DFT results

GGA-PBEsol run on ilmenite-type ZnGeO3 [R-3] finished: low-frequency dielectric constant = 15.2
GGA-PBEsol run on monoclinic H2O2SSc2Se [Pm, monoclinic] finished: low-frequency dielectric constant = 12.9
GGA-PBEsol run on monoclinic yttrium oxide sulfide [C2/c, monoclinic] finished: low-frequency dielectric constant = 23.7; vs observed: Y2O2S (P-3m1): static permittivity = 18 (approximate value)
GGA-PBEsol run on hawleyite (cadmium(II) sulfide), ε_[111] = +0.8%, uniaxial (remark: doubtful) finished: low-frequency dielectric constant = 9.9; vs observed: unstrained CdS (P63mc): static permittivity = 8.9 (300 K)
GGA-PBEsol run on monoclinic O8SnSr4Ti [C2/m, monoclinic] finished: low-frequency dielectric constant = 26.7
r²SCAN run on monoclinic AlInK2O4 [P2/m, monoclinic] finished: low-frequency dielectric constant = 12.0
r²SCAN run on rhombohedral Al2GaLuO6 [R3m, rhombohedral] finished: low-frequency dielectric constant = 15.2
GGA-PBEsol run on tetragonal As2Mg [I4122, tetragonal] (remark: doubtful) finished: low-frequency dielectric constant = 16.2